DFT results

[HSE06 ΔSCF] SiO2 on Si(110), Si atom (bonded to 3 O at 1.63 to 1.64 Å and 1 Si at 2.55 Å; 1.4 Å from the defect's centre; 4.5 Å into the amorphous SiO2 from the interface) at an O vacancy (charge 0; 5.5 Å into the amorphous SiO2 from the interface) in a stack (remark: atoms' shifts narrowly missed their lab check; one small model of the interface; the frozen core made Si's shifts 12% too large in test molecules): core-level Si 2p binding-energy shift (relative to the same atom without the defect) = -0.57 eV
[r2SCAN ΔSCF] c-silicon, complex formed by a substitutional tellurium dopant and a substitutional germanium dopant, charge +2, atom: Si with 3 Si at 2.34 to 2.35 Å and 1 Te at 2.62 Å, 2.6 Å from the defect (remark: such values missed their lab check; one k-point can split like atoms by about 0.3 eV; the frozen core may make Si's shifts 10 to 20% too large): core-level Si 2p binding-energy shift (relative to the perfect crystal) = 1.26 eV, initial-state part of the Si 2p shift (relative to the perfect crystal) = 1.31 eV, final-state (screening) part of the Si 2p shift (relative to the perfect crystal) = -0.05 eV
[r2SCAN ΔSCF on HSE06 geometries] m-HfO2(001)/a-SiO2 heterostructure, Si atom (bonded to 2 O at 1.62 to 1.76 Å with an angle of 102°; 3.4 Å from the defect's centre; 2.4 Å into the amorphous SiO2 from the interface) at interstitial Hf (charge 0; 1.1 Å into the amorphous SiO2 from the interface) in a stack (remark: atoms' shifts narrowly missed their lab check; one small model of the interface; includes a wider rearrangement of the stack; atoms move off their sites; a final state kept from drawing electrons into an empty level; the frozen core made Si's shifts 12% too large in test molecules): core-level Si 2p binding-energy shift (relative to the same atom without the defect) = -1.39 eV
[r2SCAN ΔSCF on HSE06 geometries] N-incorporated SiO2 on the polar surfaces of 4H-SiC, Si atom (bonded to 2 O at 1.56 to 1.61 Å, 1 H at 1.65 Å and 1 N at 1.66 Å; 3.0 Å from the defect's centre; 1.4 Å into the amorphous SiO2 from the interface at the Si face (0001) of 4H-SiC) at an O vacancy (charge +2; 2.0 Å into the amorphous SiO2 from the interface at the Si face (0001) of 4H-SiC) in a stack (remark: atoms' shifts narrowly missed their lab check; one small model of the interface; atoms move off their sites; the frozen core made Si's shifts 12% too large in test molecules): core-level Si 2p binding-energy shift (relative to the same atom without the defect) = 0.81 eV
[HSE06 ΔSCF on r2SCAN geometries] Si2N2O (Cmc21), F on O's site next to a vacancy of O, charge +1, atom: Si with 3 N at 1.68 Å and 1 F at 1.79 Å, 1.8 Å from the defect (remark: such values missed their lab check; the frozen core may make Si's shifts 10 to 20% too large): core-level Si 2p binding-energy shift (relative to the perfect crystal) = 1.47 eV
[HSE06 ΔSCF] HfO2/SiO2 bilayer on (001) silicon, Si atom (bonded to 3 O at 1.66 to 1.68 Å and 1 Si at 2.56 Å; 1.5 Å from the defect's centre; 2.4 Å into the amorphous SiO2 from the Si/SiO2 interface at the channel's lower face) at an O vacancy (charge 0; 1.3 Å into the amorphous SiO2 from the Si/SiO2 interface at the channel's lower face) in a stack (remark: atoms' shifts narrowly missed their lab check; one small model of the interface; the frozen core made Si's shifts 12% too large in test molecules; includes this model's interface dipole): core-level Si 2p binding-energy shift (relative to the mean line inside the Si without the defect) = 3.27 eV
[LAK ΔSCF on r2SCAN geometries] W(110)/a-SiO2/W(110) stack with 1.8 extra O atoms per nm², Si atom (bonded to 4 O at 1.60 to 1.65 Å; 3.3 Å into the amorphous SiO2 from the electrode's outer plane) in a stack (remark: atoms' shifts narrowly missed their lab check; one small model of the interface; the stack has a lower, rebuilt form; the shift's zero is unsure by a few tenths of an eV; the frozen core made Si's shifts 12% too large in test molecules): core-level Si 2p binding-energy shift (relative to the mean line 3 to 5.5 Å from the metal in the amorphous SiO2) = -0.24 eV
[HSE06 ΔSCF] Al2O3/SiO2 bilayer on (001) silicon, Si atom (bonded to 4 O at 1.56 to 1.62 Å; 1.6 Å into the amorphous SiO2 from the Si/SiO2 interface at the channel's lower face) in a stack (remark: atoms' shifts narrowly missed their lab check; one small model of the interface; the frozen core made Si's shifts 12% too large in test molecules; includes this model's interface dipole): core-level Si 2p binding-energy shift (relative to the mean line inside the Si) = 2.96 eV
[HSE06 ΔSCF on r2SCAN geometries] α-quartz silica, complex formed by sulfur incorporated on the oxygen sublattice and carbon incorporated on the silicon sublattice, charge 0, atom: Si with 3 O at 1.61 to 1.62 Å and 1 S at 2.09 Å, 2.1 Å from the defect (remark: such values missed their lab check; the frozen core may make Si's shifts 10 to 20% too large): core-level Si 2p binding-energy shift (relative to the perfect crystal) = -0.35 eV
[r2SCAN ΔSCF on HSE06 geometries] SiO2 on Si0.75Ge0.25(001) strained to Si, Si atom (bonded to 1 H at 1.53 Å, 2 O at 1.67 to 1.68 Å and 2 Si at 2.37 to 2.58 Å; bonded to the added H; 0.4 Å into the Si0.75Ge0.25 from the interface) at interstitial H (charge -1; 0.7 Å into the amorphous SiO2 from the interface) in a stack (remark: atoms' shifts narrowly missed their lab check; one small model of the interface; the alloy is an ordered stand-in; the frozen core made Si's shifts 12% too large in test molecules): core-level Si 2p binding-energy shift (relative to the same atom without the defect) = -0.86 eV